{"formula": "monoclinic Ag2AuGaF6(010) surface", "sg": "C2/m", "case": "8.5 Å slab", "xc": "DFT-PBEsol", "ionization potential [eV]": 6.52}
{"formula": "monoclinic Sn4SSe7", "sg": "Cm", "case": "2D form, 1 layer thick", "xc": "rVV10", "remark": "doubtful", "ionization potential [eV]": 6.11}
{"formula": "hexagonal Ag3Sn", "sg": "P6_3/mmc", "xc": "DFT-PBEsol", "density of states within about 0.2 eV of the Fermi level [states/eV per atom]": 0.261}
{"formula": "monoclinic Nb2WSi3Ge3", "sg": "C2", "xc": "DFT-PBEsol", "longitudinal speed of sound in a polycrystal [km/s]": 6.628, "transverse speed of sound in a polycrystal [km/s]": 4.056, "elastic Debye temperature [K]": 543.5}
{"formula": "orthorhombic PtAl3(100) surface", "sg": "Pnma", "case": "3.4 Å slab", "xc": "DFT-HSE06", "theoretical band gap [eV]": 0.00}
{"formula": "monoclinic LaCu2F6(110) surface", "sg": "C2/m", "case": "3.7 Å slab", "xc": "PET-OMat-S (machine-learned potential)", "surface energy [J/m²]": 0.27}
{"formula": "rhombohedral As3SeS2Cl3", "sg": "R3", "xc": "rVV10", "formation energy [eV per atom]": -0.51}
{"formula": "triclinic Na4MoN2O2", "sg": "P-1", "case": "neutral missing O atom (4-fold site), 36 atoms per supercell, pure elements as reference", "xc": "mBEEF", "remark": "doubtful: it includes the strain energy of another functional's geometry", "formation energy [eV]": 5.30}